{"compound": "monoclinic hafnium oxide", "system": "N interstitial defect (Nᵢ), M_tot = 0 μ_B at q = +1, M_tot = 1 μ_B at q = 0, metastable state at q = 0", "method": "HSE06", "remark": "depends on the cell's size; the host also self-traps holes; such values missed their lab check", "emission FWHM at 0 K for hole capture in charge state 0 [eV]": 0.54}
{"compound": "beta-silicon nitride", "system": "substitutional Os on the Si site (Os_Si), μ_tot(q = -5) = 1 μB, μ_tot(q = -6) = 0 μB", "method": "HSE06", "remark": "an unsure charge correction; such values missed their lab check", "emission FWHM at 0 K for hole capture in charge state -6 [eV]": 0.51}
{"compound": "CuAu-I ordered InGaAs2", "space_group": "P-4m2", "system": "Pt on Ga's site, net spin 1 μB at charge 0 and 0 μB at charge -1", "method": "HSE06", "remark": "such values missed their lab check", "emission FWHM at 0 K for hole capture in charge state -1 [eV]": 0.10}
{"compound": "sapphire (alumina)", "system": "substitutional S on the O site (S_O), μ_tot(q = +4) = 0 μB, μ_tot(q = +3) = 1 μB", "method": "HISS", "remark": "it has rearranged away from the named sites; one charge is never the lowest (negative U); an unsure charge correction; such values missed their lab check", "emission FWHM at 0 K for hole capture in charge state +3 [eV]": 0.89}
{"compound": "4H-silicon carbide", "space_group": "P6₃mc, no. 186", "system": "pair made of substitutional Ga on the Si site and a C vacancy defect (Ga_Si–Vac_C), hexagonal (h) Si site and quasicubic (k) C site, spin moment 1 μB (q = 0) and 0 μB (q = -1), metastable at q = 0", "method": "DD-r2SCAN", "remark": "a lower electronic state was found; such values missed their lab check", "emission FWHM at 0 K for hole capture in charge state -1 [eV]": 0.41}
{"compound": "α-quartz SiO2", "space_group": "P3221", "system": "Mg on Si's site next to Sn on Si's site, net spin 2 μB at charge +2 and 1 μB at charge +1, in a metastable form at charge +1", "method": "DD-r2SCAN", "remark": "it has rearranged away from the named sites; the same atoms are lower as another defect; such values missed their lab check", "PL FWHM (0 K, electron capture, initial charge +2) [eV]": 0.71}
{"compound": "silicon", "system": "pair made of Pt on a lattice site and Zn on a lattice site (Pt_Si–Zn_Si), μ_tot(q = 0) = 0 μB, μ_tot(q = -1) = 1 μB", "method": "HISS", "remark": "such values missed their lab check", "PL FWHM (0 K, electron capture, initial charge 0) [eV]": 0.09, "emission FWHM at 0 K for hole capture in charge state -1 [eV]": 0.10}
{"compound": "zinc-blende Si₀.₅Ge₀.₅", "space_group": "F4̄3m, no. 216", "system": "substitutional Rh on the Si site (Rh_Si), ordered compound, not a random alloy, M_tot(q = 0) = 1 μB, M_tot(q = -1) = 0 μB", "method": "DD-r2SCAN", "remark": "the same atoms are lower as another defect; such values missed their lab check", "PL FWHM (0 K, electron capture, initial charge 0) [eV]": 0.10, "emission FWHM at 0 K for hole capture in charge state -1 [eV]": 0.11}
{"compound": "InGaZnO4", "space_group": "P2/m", "system": "N on O's site next to a vacancy of O, with its cations ordered, on the O site with 2 Ga + 2 Zn neighbours at a mean 1.99 Å and the O site with 2 Ga + 2 Zn neighbours at a mean 1.99 Å, net spin 1 μB at charge +2 and 0 μB at charge +1, in a metastable form at charge +2", "method": "HSE06", "remark": "the pair isn't bound at some charges; such values missed their lab check", "PL FWHM (0 K, electron capture, initial charge +2) [eV]": 0.48}
{"compound": "m-zirconia", "system": "substitutional Os on the Zr site (Os_Zr), μ_tot(q = 0) = 2 μB, μ_tot(q = -1) = 1 μB", "method": "HSE06", "remark": "such values missed their lab check", "PL FWHM (0 K, electron capture, initial charge 0) [eV]": 0.52}
{"compound": "β-gallium oxide", "system": "substitutional N on the O site (N_O), 4-fold Ga-coordinated O site, mean distance 2.01 Å, total magnetic moment 1 μB for q = 0 and 0 μB for q = -1, metastable configuration for q = 0", "method": "DD-r2SCAN", "remark": "the host also self-traps holes; such values missed their lab check", "emission FWHM at 0 K for hole capture in charge state -1 [eV]": 0.50}
{"compound": "aluminum nitride", "system": "substitutional Ru on the Al site (Ru_Al), μ_tot(q = -1) = 2 μB, μ_tot(q = -2) = 3 μB", "method": "DD-r2SCAN", "remark": "the spin is unsure; a lower electronic state was found; such values missed their lab check", "PL FWHM (0 K, electron capture, initial charge -1) [eV]": 0.45}